Task: estimate the revTPSS result for Sr3HfZr2O9 (space group P4/mmm) (+2% uniaxial strain along [001], other dimensions held).
Answer: hole mass (harmonic mean over directions) 1.306 m_e, energy relative to the unstrained cell 5.188 meV/atom and uniaxial stress, positive in tension 6.175 GPa

Q: What does PBEsol give for GaAlO₃ (space group Cm) (+3% biaxial (100) strain at constant perpendicular cell length)?
A: The hole mass (harmonic mean over directions) is 3.903 m_e, the energy relative to the unstrained cell is 21.79 meV/atom and the mean in-plane stress, positive in tension is 11.32 GPa.

Task: estimate the PBE+D3(BJ) result for 14H-SiC (space group P3m1) (+1.6% biaxial strain in the (0001) plane, other dimensions held).
Answer: hole mass (harmonic mean over directions) 0.504 m_e
Experiment gives unstrained SiC (4H, P63mc) a hole mass of 1 m_e (density-of-states).

Q: What does LDA give for Al₈Se₇S (space group P3m1)?
A: The hole mass (harmonic mean over directions) is 0.399 m_e.

Q: What does LDA give for Ga₆P₄SbAs (space group Pm) (-3.6% biaxial (001) strain at constant perpendicular cell length)?
A: The hole mass (harmonic mean over directions) is 0.191 m_e.

Q: What does PBEsol give for CdInAlO4 (space group R3m) (+1% uniaxial strain along [11-20]) (remark: doubtful: the differences between the cells may be largely numerical noise or rounding)?
A: The hole mass (harmonic mean over directions) is 2.691 m_e.

Q: What does mBJ give for chalcopyrite ZnSiAs2 (space group I-42d)?
A: The hole mass (harmonic mean over directions) is 0.240 m_e.

Q: What does mBJ give for Cs₂AgInCl₆ double perovskite (space group Fm-3m) ([111] axis strained uniaxially by +2%) (remark: doubtful)?
A: The hole mass (harmonic mean over directions) is 0.952 m_e.

Task: estimate the PBEsol result for Al2O3 (space group R-3).
Answer: hole mass (harmonic mean over directions) 1.991 m_e

Task: estimate the PBE result for TiO₂ (space group P3₁21) (uniaxial strain ∥ [0001]: +1%, transverse dimensions constant) (remark: doubtful).
Answer: hole mass (harmonic mean over directions) 1.702 m_e
Experimentally, unstrained TiO2 (anatase, I41/amd) has a hole mass of 0.8 m_e (298 K).

Task: estimate the PBE result for LiZnP (space group F-43m) (+2% biaxial strain in the (001) plane).
Answer: hole mass (harmonic mean over directions) 0.207 m_e

Task: estimate the RPBE result for geikielite (MgTiO₃) (space group R-3) (remark: doubtful).
Answer: hole mass (harmonic mean over directions) 2.386 m_e

Q: What does r2SCAN+D4 give for CsCaH₃ (space group Pm-3m) (+2% biaxial (111) strain at constant perpendicular cell length)?
A: The hole mass (harmonic mean over directions) is 0.988 m_e, the energy relative to the unstrained cell is 2.994 meV/atom and the mean in-plane stress, positive in tension is 1.194 GPa.

Q: What does PBE+D3(BJ) give for HfSnSe4 (space group P-3m1) (+1.6% biaxial strain in the (0001) plane, other dimensions held)?
A: The hole mass (harmonic mean over directions) is 0.484 m_e, the energy relative to the unstrained cell is 5.182 meV/atom and the mean in-plane stress, positive in tension is 2.063 GPa.

Q: What does rev-vdW-DF2 give for Ge4SSe2Te (space group Pm) (+4.5% uniaxial strain along [001], other dimensions held) (remark: doubtful)?
A: The hole mass (harmonic mean over directions) is 0.657 m_e.

Q: What does LDA give for Mo₄S₃Se₄Te (space group P3m1)?
A: The hole mass (harmonic mean over directions) is 1.069 m_e.

Q: What does r²SCAN give for Sc₅InN₆ (space group C2/m)?
A: The hole mass (harmonic mean over directions) is 0.417 m_e.

Q: What does PBE give for LiInNCl (space group R3m) (remark: doubtful)?
A: The hole mass (harmonic mean over directions) is 0.531 m_e.

Task: estimate the PBEsol result for GaAl2As3 (space group Cc).
Answer: hole mass (harmonic mean over directions) 0.184 m_e, shear modulus (Hill average) 40.53 GPa and Young's modulus (Hill average) 102.3 GPa

Task: estimate the PBE result for Te₆O₁₁Br₂ (space group Cmcm) (+4.5% shear, axes [001] and [010]).
Answer: hole mass (harmonic mean over directions) 1.279 m_e, energy relative to the unstrained cell 1.791 meV/atom and shear stress 0.706 GPa

Q: What does PBEsol give for Li2MnF6 (space group P-3m1) (remark: doubtful)?
A: The hole mass (harmonic mean over directions) is 5.537 m_e.

Task: estimate the PBEsol result for AlTaO₄ (space group C2/m) (-1.2% (001) biaxial strain).
Answer: hole mass (harmonic mean over directions) 2.453 m_e and mean in-plane stress, positive in tension -5.040 GPa

Q: What does PBEsol give for Ba₃Hf₂TiO₉ (space group P-3m1) (remark: doubtful)?
A: The hole mass (harmonic mean over directions) is 1.156 m_e.

Task: estimate the PBE+D3(BJ) result for W₃MoS₈ (space group Pmm2) (-1.5% biaxial (010) strain at constant perpendicular cell length).
Answer: hole mass (harmonic mean over directions) 0.710 m_e, energy relative to the unstrained cell 7.920 meV/atom and mean in-plane stress, positive in tension -4.814 GPa